First-principles data

[RPBE ΔSCF on r²SCAN+rVV10 geometries] adsorbate-free Al (111) facet, surface Al atom (bonded to 8 Al, and to W of the adsorbate; 0.1 Å below the adsorbate-free surface's top heavy atom; one of 3 alike) beside the adsorbed product of the step W(CO)5* → W(CO)4* + CO* (earlier: W(CO)6 dissociates at its bond to CO), adsorbed at an areal density of 0.91/nm² (remark: its lab check passed, but had no case like this; the product may have lower forms): BE(Al 2p3/2) relative to the Fermi edge with single-line experimental calibration = 72.62 eV, XPS chemical shift of Al 2p3/2 from the substrate component = -0.02 eV
[r²SCAN ΔSCF on r²SCAN+rVV10 geometries] Al₂O₃ (amorphous, 7.2 surface OH per nm²), surface Al atom (bonded to 4 O, and to O of the adsorbate; 1.8 Å below the adsorbate-free surface's top heavy atom) beside intact adsorbed BuPO3H2, adsorbed at an areal density of 0.45/nm² (remark: its lab check passed, but had no case like this; one small patch, and a learned potential made the glass; the surface is metastable, as it has a lower form; its calibration, in a metal, may not carry over): Al 2p3/2 binding energy (referenced to the vacuum level of the adsorbate-free surface, calibrated to one measured line) = 79.84 eV